With PBEsol ΔSCF on HSE06 geometries, we obtain for an O atom (bonded to 2 Si at 1.63 to 1.64 Å with an angle of 127°; 2.4 Å from the defect's centre; 2.3 Å into the amorphous SiO2 from the interface at the C face (000-1) of 4H-SiC) at an O vacancy (charge 0; 1.5 Å into the amorphous SiO2 from the interface at the C face (000-1) of 4H-SiC) in a stack of nitrogen-containing SiO2 on the ±(0001) surfaces of 4H-SiC (remark: atoms' shifts narrowly missed their lab check; one small model of the interface) an E_B(O 1s, with defect) − E_B(O 1s, same atom without defect) of -0.18 eV, an initial-state component of the O 1s CLS vs. the same atom in the defect-free cell of 0.05 eV and a final-state contribution to the O 1s core-level shift relative to the same atom without the defect of -0.23 eV.
With r2SCAN, we obtain for the 48 Ga atoms in amorphous In-Ga oxide (In:Ga = 1:2) (defect-free, quenched sample 3) (remark: not checked against measurements; a learned potential made the glass) a mean initial-state ΔE_B(Ga 1s) for the 26 sites with Ga–O coordination number 4 (zero at the mean of all Ga sites) of 0.08 eV, a mean initial-state ΔE_B(Ga 1s) for the 18 sites with Ga–O coordination number 5 (zero at the mean of all Ga sites) of -0.12 eV and a mean initial-state ΔE_B(Ga 1s) for the 4 sites with Ga–O coordination number 6 (zero at the mean of all Ga sites) of 0.05 eV.
Calculations on TiO2 (I41/amd) (anatase structure, in shear on (010) along [100], other stresses relaxed) with r2SCAN (remark: not checked against measurements; approximate; only a few wavevectors were tested) yield an ideal strength (true stress, limited by elastic instability) of 9.89 GPa and an engineering shear strain γ at first instability of 15.1 %.
Calculations on a surface Hf atom (bonded to 5 O and N, and to N of the adsorbate; 1.1 Å below the adsorbate-free surface's top heavy atom) beside intact adsorbed Hf(NMe2)4 on aminated m-HfO2(001) with 3.8 bridging NH2/nm² and 3.8 bridging OH/nm² (at a coverage of 0.95/nm²) with r2SCAN on r2SCAN+rVV10 geometries (remark: the surface is metastable, as it has a lower form; at best metastable, as a reacted form is lower) yield a ground-state partial charge on Hf from Bader analysis of 2.62 e.
With rev-vdW-DF2, we obtain for a single Ti adatom on bare C54-TiSi2(001) (remark: the same calculation in r2SCAN+rVV10 missed its lab check on metal adatoms; the adatom is only metastable, as it can enter the surface; the adatom is metastable, as it's lower once it enters or rearranges the surface; the thin slab distorts; the surface is metastable, as it has a lower form) an E_ads (vs. isolated atom, negative = bound) of -4.508 eV.
Calculations on V_Al near the interface of coherently strained Al0.25Ga0.75N on GaN(0001) (d = 6.1 Å into Al0.25Ga0.75N from interface 2, (000-1) N-face of GaN abutting Al0.25Ga0.75N, NN: 4 N) with HISS (remark: one site in one model; a metastable level in HSE06; the defect moves or rebonds away from this site; a broken-symmetry spin state; the same calculation in HSE06 missed its lab check) yield a trap energy E_T − E_V for the +2/+1 transition, with respect to the GaN valence band of 0.31 eV.
With harmonic transition-state theory on rev-vdW-DF2, we obtain for the reaction Co(iPr-dad)2* → Co(CH3CH(CH3)NCHCNCH(CH3)CH3)(iPr-dad)* + H* on Co/Si-terminated CoSi(100) precovered with 2.6 CH3 per nm² (1.56 nm² cell, iPr-dad: 1,4-diisopropyl-1,4-diazabutadiene) (remark: this method missed its lab check on clean surfaces' barriers; any barrier to entering the layer is left out; may be too fast, as any rise to the separated fragments isn't counted) a log10 of the unblocked reaction probability per gas-surface encounter at 300 °C (no blocking by the layer) of 0.0.
Calculations on (10-10) cleavage of Cd (P63/mmc, #194) with r2SCAN (remark: this method missed its lab check; may depend on the slab's thickness; leaves out plastic flow and lattice trapping) yield a Griffith K_Ic for the least tough crack-front direction of 0.288 MPa m^0.5 and a Griffith fracture toughness K_Ic (max. over crack front orientations) of 0.36 MPa m^0.5.
Calculations on the reaction SiH3Cl* → SiH2Cl* + H* on Si-terminated TaSi2(10-12) precovered with 6.5 I per nm² (1.53 nm² cell) with RPBE//rev-vdW-DF2 (remark: the barrier may be far too high, as the path may not begin at the reactant's lowest pose; the surface itself rearranges; the layer rearranges into a higher form than its reference, and a lower one may exist; the search may have missed a lower arrangement of the layer; getting through the layer probably has a higher barrier) yield a transition-state energy referenced to the vapor-phase reactant of 1.96 eV.
With ωB97M-V//PBE0-D3(BJ), we obtain for the gas-phase reaction Mo(CO)5(NCMe) → Mo(CO)4(NCMe) + CO (NCMe: acetonitrile) (remark: this method missed its lab check) a free energy change ΔG for the reaction at 700 K, 1 bar of 29 kJ mol⁻¹.
With r2SCAN+rVV10, we obtain for the removal of one surface atom as PdO(g) on initially bare Pd(111), after adsorbing 22.9 O per nm² (0.79 nm² cell) (remark: not checked against measurements; a rebuilt layer, which a real surface needn't reach; an upper bound; its electronic state is in doubt; r2SCAN+rVV10's magnetism here may be an artefact) a lowest removal energy found among the sites, with any ligands supplied by the surface of 5.84 eV.
With rev-vdW-DF2 on r2SCAN+rVV10 geometries, we obtain for Re/1T-HfS2 monolayer with one upper-face S monovacancy (one Re atom, no substrate) (remark: the same calculation in r2SCAN+rVV10 missed its lab check) a binding energy at the most stable site, relative to the free atom (positive = bound) of 4.97 eV, a saddle-point energy for permeation relative to the free atom of -3.17 eV, a most favorable site energy, adatom on the perfect sheet as reference of -0.68 eV and an energy change from an adatom on the pristine sheet to the transition state for crossing the sheet of 1.11 eV.
With r2SCAN with HSE06 band edges, we obtain for Ge_Mg in ordered Mg0.25Zn0.75Se (P-43m, #215) (alloy with ordered site occupancies, growth conditions best suited to forming the defect, μ_Ge − μ_Ge(elemental) = 0 eV, μ_Mg − μ_Mg(elemental) = -2.42 eV) (remark: not checked against measurements) a formation energy in the +2 charge state with the Fermi level at the valence band maximum of -1.53 eV, a formation energy in the +1 charge state with the Fermi level at the valence band maximum of -0.33 eV, a formation energy in the 0 charge state with the Fermi level at the valence band maximum of 1.17 eV, a formation energy in the -1 charge state with the Fermi level at the valence band maximum of 4.46 eV and an E_form (E_F at midgap) of 0.99 eV.
Calculations on the reaction Zn-O-H* + Ti(OMe)4 → Zn-O-Ti(OMe)3* + MeOH (next cycle's ligand exchange; following O-H* + ZnMe2 → O-ZnMe* + CH4 and then O-ZnMe* + H2O → O-Zn(OH)* + CH4; the grafted Zn is bonded to one O and one OH of the surface) on α-cristobalite SiO2(101) with 4.9 single silanols per nm² (1.63 nm² cell) with rev-vdW-DF2//r2SCAN+rVV10 (remark: r2SCAN+rVV10 missed its lab check on barriers) yield an energy barrier relative to the adsorbed reactants of 0.75 eV, a transition-state energy relative to the separated reactants of -0.78 eV, a ΔE‡_rev (adsorbed products → TS) of 0.45 eV and an overall kinetic barrier (largest E_later − E_earlier over all pairs of states, counting desorption) of 1.07 eV.
Calculations on the O atom (of those within 4 Å) whose 1s level changes most at an O vacancy (charge 0) in amorphous GaZnO_x (Ga/Zn = 5/1) with r2SCAN with a full core hole (remark: such values missed their lab check; a learned potential made the glass; some sites include a lasting rearrangement of the glass) yield a highest value over 32 sites of the oxygen K-edge X-ray absorption onset shift, referenced to the same atom without the defect of 0.26 eV, a 1σ spread in the O K-edge onset shift across 32 sites of 0.38 eV, a shift of the O K-edge absorption onset relative to the same atom without the defect, mean over the 3 sites bonded to 2 Ga of -1.13 eV, a shift in the O K-edge absorption threshold from that of the same atom with no defect, average of the 14 sites with bonds to 2 gallium and 1 zinc atoms of -0.37 eV, a shift of the O K-edge absorption onset relative to the same atom without the defect, mean over the 7 sites bonded to 3 Ga of -0.30 eV and a shift in the O K-edge absorption threshold from that of the same atom with no defect, average of the 3 sites with bonds to 3 gallium and 1 zinc atoms of -0.20 eV.
Calculations on Al on Ga's site next to B on Ga's site in wurtzite GaN (P63mc) (charge +1, spin 1/2, about Cs symmetry, nucleus: N with 4 Ga at 1.95 Å, 2.98 Å from the atom with the most spin, mean of 2 alike) with PBEsol on HSE06 geometries yield a ¹⁴N isotropic hyperfine coupling constant of 2.86 MHz, an axial part b of the ¹⁴N hyperfine interaction (A∥ = a_iso + 2b) of 2.95 MHz, a ¹⁴N nuclear quadrupole coupling constant of 0.27 MHz and an integrated spin magnetization in the atom's Voronoi volume of 0.055 electrons.